First-principles data

* Zn2AuPt3 (P4/mmm), neutral platinum vacancy (next to 4 Au, 4 Pt and 4 Zn), 24-atom cell: optPBE-vdW density of states within about 0.4 eV of the Fermi level 0.325 states/eV per atom
* Hf3N (11-20) (P6322), 13.8 Å film: r²SCAN work function 3.4 eV
* In7As5Sb2 (C2/m), Se substituting for Sb, 1 in 4: PBEsol lattice constant a 7.003 Å, lattice constant b 28.69 Å, lattice constant c 4.035 Å, mean distance from the doped site to its 6 nearest neighbours 2.880 Å, change in volume per atom -1.033 %
* A15 Nb3Si: HISS density of states within about 0.4 eV of the Fermi level 0.861 states/eV per atom
* Ni5ZrB2 (Immm): PET-OMat-S (machine-learned potential) energy of formation -0.4 eV per atom
* CuAu4Pd3 (010) (C2/m), 4.0 Å film: r²SCAN surface energy 1.4 J/m²
* BiSrNa (10-10) (P-62m), 14.4 Å film: HSE06 electron affinity 2.5 eV
* InTi2 (11-20) (P63/mmc), 4.7 Å film: LDA density of states within about 0.2 eV of the Fermi level 2.224 states/eV per atom